DFT results

Q: What does PBE+D3(BJ) give for purple plague (AuAl2) (Fm-3m)?
A: The ΔEf is -0.40 eV atom⁻¹.
When it is measured, the formation enthalpy is -30.2 kcal/mol (298 K).

Task: estimate the CHGNet 0.3.0 (machine-learned potential) result for K₂NaScF₆ (Fm3̄m) (lattice parameters set to K₂NaAlF₆ values).
Answer: G_Hill 31.55 GPa, VRH Young's modulus 83.62 GPa, C11 146.2 GPa, C12 46.58 GPa, C44 23.04 GPa and VRH Poisson's ratio 0.325

Task: estimate the DFT-LDA result for rock salt strontia (Fm3̄m).
Answer: G_Hill 64.16 GPa, VRH Young's modulus 159.9 GPa, C11 209.9 GPa, C12 52.26 GPa and C44 55.90 GPa
Experiment gives SrO (Fm-3m) a shear modulus of 58.7 GPa, a Young's modulus of 143 GPa (cubic, polycrystal, 293 K), a C11 of 170 GPa (298 K), a C12 of 46 GPa (298 K) and a C44 of 56 GPa.

Q: What does DFT (PBEsol) give for L12 TiPt₃ (Pm3̄m)?
A: The room-temperature resistivity is 13.6 μΩ-cm.

Q: What does DFT (PBEsol) give for Ti₂NbB₆ (R3̄m)?
A: The polycrystalline longitudinal sound velocity is 10.67 km s⁻¹, the aggregate shear-wave velocity VS is 6.845 km s⁻¹ and the Debye temperature from elastic wave velocities is 1091 K.

Q: What does r2SCAN meta-GGA give for TaW₂N₃ (P6̄2m)?
A: The lowest optical phonon frequency at Γ (imaginary shown as negative) is 118.2 cm^-1, the 300 K lattice-scattering resistivity in the basal plane is 25.52 μΩ-cm, the c-axis electron-phonon resistivity at 300 K is 25.19 μΩ-cm, the electron-phonon coupling strength λ is 0.973 and the electron mean free path λ (300 K) is 3.293 nm.

Q: What does DFT (PBE) give for Pt₃Cd (Pm3̄m)?
A: The mean atomic volume is 16.5 Å^3/atom.

Task: estimate the r2SCAN meta-GGA result for InAuPtSn (P3m1).
Answer: ΔEf -0.42 eV atom⁻¹